DFT results

A C atom (bonded to 4 Si at 1.83 to 1.90 Å; 2.2 Å from the defect's centre; 4.0 Å into the 4H-SiC from the interface at the Si face (0001) of 4H-SiC) at interstitial H (charge -1; 2.5 Å into the 4H-SiC from the interface at the Si face (0001) of 4H-SiC) in a stack of SiO2 (nitrided) on SiC (4H polytype, polar planes) was studied in r²SCAN ΔSCF on HSE06 geometries (remark: atoms' shifts narrowly missed their lab check; one small model of the interface), where its core-level C 1s binding-energy shift (relative to the same atom without the defect) equals -0.74 eV.
The reaction N-H* + Ti(NMe2)4 → N-Ti(NMe2)3* + HNMe2 (first ligand exchange) on AlN(10-10), with one NH2 on each top Al and one H on each top N (0.93 nm² cell) was studied in transition-state theory on r²SCAN+rVV10 (remark: this method missed its lab check on barriers; other bonds change too; the products lie above the transition state), where its log10 of the rate constant of crossing the barrier in s⁻¹ (from the adsorbed state, 100 °C) equals 4.6, its log10 of the rate constant of crossing the barrier in s⁻¹ (from the adsorbed state, 200 °C) equals 6.1, its log10 of the rate constant of crossing the barrier in s⁻¹ (from the adsorbed state, 300 °C) equals 7.0 and its log10 of the rate constant of crossing the barrier in s⁻¹ (from the adsorbed state, 400 °C) equals 7.6.
Within r2SCAN meta-GGA, an O atom (bonded to 2 In and 1 Zn; to 2 In and 2 Ga without the defect; 3.24 Å from the defect) at an O vacancy holding one H (charge -1; as H on metal; the missing O was bonded to 1 In and 2 Ga; nearest metals Ga at 1.7 Å, Ga at 1.8 Å, In at 2.4 Å, Zn at 2.8 Å and Zn at 3.2 Å) in InGaZnO4 with an amorphous structure (remark: such values missed their lab check; a learned potential made the glass; metals trap two of the electrons, and in HSE06 such forms are almost never as stable as charge +1) is found to have a quadrupole coupling C_Q of ¹⁷O of -3.46 MHz and a field-gradient asymmetry η of 0.78.
Within RPBE//rev-vdW-DF2, AlH(CH3)2_ad on the Al3Sc(111) facet terminated by both Al and Sc and already bearing Br adatoms at an areal density of 8.6 nm⁻² (periodic surface cell of 1.16 square nanometres) (remark: the same calculation in rev-vdW-DF2 missed its lab check on clean surfaces) is found to have an adsorption energy (negative if bound) of 0.36 eV.